rhombohedral ZnAlAsS (R3m), (11-20) slab, d_slab = 5.9 Å
functional: DFT-PBEsol
calculated E_gap: 1.09 eV

tetragonal Na2InGaSe4 (I-4), (100) slab, d_slab = 10.1 Å
functional: BEEF-vdW
remark: doubtful: it includes the strain energy of another functional's geometry
γ_surf: 0.45 J/m²